At the DFT-r2SCAN level, the complex formed by calcium on the gallium site and a native gallium interstitial in wurtzite gallium mononitride (charge 0) (remark: such values missed their lab check) shows an initial-state N 1s core-level binding energy shift relative to the pristine crystal for an atom 3.7 Å from the defect center of -1.04 eV and an initial-state N 1s core-level binding energy shift relative to the pristine crystal for an atom 4.6 Å from the defect center of -0.36 eV.

At the DFT-r2SCAN level, the complex formed by magnesium on the boron site and a missing nitrogen atom in hexagonal boron nitride (at the measured lattice, charge 0) (remark: such values missed their lab check) shows a N 1s binding-energy shift from the defect-free crystal in the initial-state approximation (average of 2 atoms 2.2 Å from the defect center) of -2.30 eV, a N 1s binding-energy shift from the defect-free crystal in the initial-state approximation (average of 2 atoms 2.5 Å from the defect center) of 0.43 eV, an initial-state N 1s core-level binding energy shift relative to the pristine crystal for an atom 2.9 Å from the defect center of 0.93 eV and a N 1s binding-energy shift from the defect-free crystal in the initial-state approximation (average of 2 atoms 3.1 Å from the defect center) of 0.33 eV.